Calculated properties

## low quartz (silica), zirconium at the silicon position complexed with zirconium at the silicon position, global-minimum configuration found for each charge state
DD-r2SCAN results
remark: the supercell may bias an open shell's anisotropy; depends on the cell's size; not checked against measurements
sensitivity of the defect formation energy to biaxial tensile strain in the (001) plane, charge state +1, electron chemical potential at the VBM: -107 meV/%
rate of change of the formation energy with uniaxial-stress tensile strain along [100], q = +1, Fermi energy at the valence band edge, lowest value over orientations: -93 meV/%
maximum strain derivative of the defect formation energy over orientations, uniaxial tension along [100], charge state +1, Fermi level at the VBM: -4 meV/%

## alpha-Al2O3 (R-3c), Ge on Al's site next to a vacancy of Al, in its lowest form at each charge
DFT-HSE06 results
remark: the spin is unsure; the supercell may bias an open shell's anisotropy; not checked against measurements
formation energy sensitivity to equibiaxial tensile strain in the (001) plane for the defect with charge 0, ∂E_form/∂ε: -60 meV/%
rate of change of the formation energy with uniaxial-stress tensile strain along [100], q = 0, lowest value over orientations: -35 meV/%
highest slope of formation energy vs. tensile strain among defect orientations, uniaxial stress along [100], charge 0: -7 meV/%